compound; space group; system; functional; energy of substitution [eV]
SrPdP; P63/mmc; As substituting for P, 1 in 8; PET-MAD-S 1.6 (machine-learned potential); 0.10